First-principles data

* CsTaP2O8 (space group C2/m), N at the O position (NO) (site 2 of 3), sublattice concentration 1/24: DFT-PBEsol total spin magnetic moment of the cell 1 μ_B, highest spin magnetic moment among all atomic sites 0.529 μ_B
* NbVCrCo (space group I4/mmm): DFT-r2SCAN (remark: doubtful) average volume per atom 13.6 Å³/atom
* Ba2BiTaO6 (space group R-3), W substituting for Ta, 1 in 4: r²SCAN-L total spin magnetic moment of the cell 1 μ_B, highest spin magnetic moment among all atomic sites 0.694 μ_B
* Gd2O3 (space group C2/m): DFT-PBEsol average distance from Gd to its 4 nearest neighbors 2.252 Å
* MgPtAs (space group F-43m), neutral As antisite on the Pt site (AsPt), 48-atom host supercell, chemical potentials taken from the elemental phases: r²SCAN+SOC (remark: doubtful) E_form 1.05 eV
* β1-Cu3Al (space group Fm-3m), vanadium at the Al position, sublattice concentration 1/8: DFT-PBEsol average DOS within approximately ±0.4 eV of the Fermi level 0.365 states/eV per atom, near-EF spin polarization 16.38 %, highest spin magnetic moment among all atomic sites 1.911 μ_B
* Ti3NbFe2 (space group P4/mmm), (110) surface, t_film = 8.3 Å: DFT (LDA) calculated band-gap energy 0.00 eV
* LaInPo2 (space group Amm2), Tl at the In position (TlIn), sublattice concentration 1/6: DFT-HSE06 (remark: doubtful: it includes the strain energy of another functional's geometry) substitution energy E_sub 0.10 eV
* Ta3Ni2 (space group I4/mmm), neutral Ta monovacancy (VTa) (13-fold site), 25-atom supercell: DFT (LDA) average DOS within approximately ±0.4 eV of the Fermi level 0.880 states/eV per atom
* Ti4AuInC2 (space group P-6m2), (11-20) surface, t_film = 4.6 Å: DFT-r2SCAN electron work function 3.75 eV
* YPt2Zn (space group P4/mmm), neutral Pt antisite on the Y site (PtY), 32-atom host supercell, chemical potentials taken from the elemental phases: DFT-HSE06 (remark: doubtful: it includes the strain energy of another functional's geometry) E_form 2.43 eV
* Pd2GeO6 (space group C2/m), sheet, 3 layers: r²SCAN+D3(BJ) orientationally averaged effective hole mass (harmonic average) 2.312 m_0
* Hg8S6TeSe (space group Pm): r²SCAN+D3(BJ) (remark: doubtful: it includes the strain energy of another functional's geometry) energy relative to the composition-weighted average of Hg4S3Se and Hg4S3Te in their Pmn21 forms 1.576 meV/atom
* CuCd2InS4 (space group Fmm2): DFT-r2SCAN lowest photon energy hν with α ≥ 10 μm⁻¹ 2.240 eV, reflectance at 589 nm 23.51 %, index of refraction n for 589 nm light 2.831, imaginary refractive index (589 nm) 0.356, index of refraction n for 193 nm light 2.390, imaginary refractive index (193 nm) 1.673
* Au3Ag2Sn2 (space group C2/m), (110) surface, 7.6 Å film: DFT-HSE06 calculated band-gap energy 0.00 eV
* Ga2Te5 (space group I4/m), (101) surface, t_film = 15.4 Å: N12-SX electron affinity 3.89 eV